PBEsol+SOC run on hexagonal yttrium disilicide (YSi2) (#191), +1% (0001) biaxial strain finished: calculated band gap E_g = 0.0 eV; vs expt.: unstrained YSi2 (phase not stated): band gap 0 eV (metallic, no gap)
PBE+D3(BJ) run on monoclinic TaVO5 (#11), +2.4% (001) biaxial strain finished: strain energy = 10.53 meV/atom, average in-plane stress (tensile positive) = 5.813 GPa
r²SCAN+rVV10 run on orthorhombic Y3Ga8 (#71) finished: density of states within about 0.4 eV of the Fermi energy = 0.263 states/eV per atom
PBE run on BaPbHf2O6 (Pmm2) finished: effective mass of electrons = 0.95 m0
r²SCAN+D4 run on Li3SI (R3) finished: elastic stiffness c13 = 17.97 GPa, elastic stiffness c33 = 51.35 GPa, elastic stiffness c44 = 16.89 GPa, isotropic Poisson ratio (VRH) = 0.241, v_L (polycrystal) = 4.207 km/s, v_t (polycrystal) = 2.457 km/s
PBE run on Ruddlesden-Popper barium orthoplumbate, at 20 gigapascals finished: calculated lowest direct band-gap energy E_dir = 2.375 eV
r²SCAN+rVV10 run on GeBiSb3S7 (P3m1), at 2 GPa finished: cell volume per atom = 23 Å³/atom
rev-vdW-DF2 run on 3R-MoSe2 (R3m), +1% biaxial strain in the (0001) plane finished: cell volume per atom = 21 Å³/atom
SevenNet-0 (machine-learned potential) run on CuAu-ordered Ga2PAs, -1% (001) biaxial strain finished: cell volume per atom = 22 Å³/atom
vdW-DF-cx run on orthorhombic ZrWO5 (#31), +2.4% (010) biaxial strain finished: hole effective mass (harmonic mean over directions) = 2.592 m0
r2SCAN run on Ba2RuTiO6 (P4/mmm) (remark: doubtful) finished: spin polarisation near the Fermi level = -83.75 %, maximum spin magnetic moment on a single atom = 1.116 Bohr magnetons
WC run on hexagonal Sc5PtSb3 (#193), +3% (0001) biaxial strain finished: density of states within about 0.4 eV of the Fermi energy = 0.940 states/eV per atom
LDA run on cubic Rb4Br3Cl (#229), at the lattice parameters of Cs4Br3Cl finished: mean electronic dielectric constant ε_∞ = 2.791, mean long-wavelength refractive index = 1.671, optical anisotropy Δn (n_e − n_o) = 0.000
rigid-ion Morse (force field) run on tetragonal BST50 (BaSrTi2O6) (#123), -1% (110) biaxial strain finished: cell volume per atom = 12 Å³/atom
PBE run on monoclinic Hf2ZrTiN4 (#10), +2% biaxial strain in (001), no Poisson relaxation finished: density of states within about 0.2 eV of the Fermi energy = 0.408 states/eV per atom, strain energy = 16.02 meV/atom, average in-plane stress (tensile positive) = 11.07 GPa
HSE06@PBE run on AgZn2InTe4 (I-42m) finished: calculated band gap E_g = 1.4 eV